Simulation summary

SevenNet-0 (machine-learned potential) gives tetragonal AgLiZnS2 (space group I-4m2) a cell volume per atom of 18 A^3/atom.
DFT (PBE) predicts that tetragonal RbKCl2 (space group P4/mmm) (-2.4% uniaxial strain along [001]) has a cell volume per atom of 30 A^3/atom.
PET-OMAD-S (machine-learned potential) predicts that orthorhombic W2MoN3 (space group Imm2) (Imm2 order with 50% unlike pairs) has a cell volume per atom of 10 A^3/atom.
PET-OMat-S (machine-learned potential) gives orthorhombic Ta3Al5 (space group Pmmm) (-1% biaxial strain in the (001) plane) a cell volume per atom of 16 A^3/atom.
PET-MAD-S 1.6 (machine-learned potential) predicts that trigonal GaAlP2 (space group P3m1) has a cell volume per atom of 20 A^3/atom.
PET-OMAD-S (machine-learned potential) predicts that orthorhombic CoNi3Si8 (space group Pmmm) (+1% biaxial strain in the (001) plane) has a cell volume per atom of 13 A^3/atom.
DFT (r2SCAN) gives trigonal SiGe3 (space group P3m1) a cell volume per atom of 22 A^3/atom.
DFT (PBE) gives cubic Hg3P2 (space group Pn-3m) a cell volume per atom of 26 A^3/atom.
DFT (PBE) predicts that tetragonal AgIn (space group P4/mmm) has a cell volume per atom of 21 A^3/atom.
MACE-MPA-0+D3(BJ) (machine-learned potential) gives monoclinic SnSi3O8 (space group P2/m) a cell volume per atom of 9 A^3/atom.
RPBE gives tetragonal MgZnO2 (space group P-4m2) a cell volume per atom of 13 A^3/atom.
DFT (PBEsol) predicts that monoclinic Sn3GeSi2N8 (space group Pm) has a cell volume per atom of 13 A^3/atom.